crystal  system  theory  remark  result
aqueous [MoCl5(H2O)] complex  spin-1/2 octahedral complex  ωB97M-V/SMD//B3LYP-D4 with 12 explicit outer waters  a species often fell apart among outer waters  total intrinsic atomic orbital (IAO) charge on the outer waters 0.28 e
the gas-phase ion-pair formation e⁻ + Si(SiH3)Cl3 → SiCl3⁻ + SiH3⁺ + e⁻  -  r2SCAN-D4//ωB97X-D3(BJ)  not checked against measurements  thermodynamic threshold (T = 0 K) 8.68 eV
clean MgO(100)  Cl atom (bonded to Mg of the surface; accepting an H bond from O) of reacted HCl (split into Cl (on Mg) and H (on O)), surface coverage 0.71 nm⁻²  r2SCAN on r2SCAN+rVV10 geometries  other products may be lower  Cl Bader charge (ground state) -0.82 e; Bader charge of Cl with the core hole (hole charge included) 0.02 e; core-hole-induced increase in the adsorbate's Bader electron count (overestimates CT) 0.16
single Cu atom on suspended h-BN monolayer with a tetravacancy centred on one N whose 6 edge atoms are each terminated by one H  as adsorbed, periodic sheet model with 74 atoms  r2SCAN+rVV10  -  highest occupied level relative to vacuum on the atom side -4.44 eV; bottom empty electronic level, measured from the vacuum level on the side where the atom sits -2.92 eV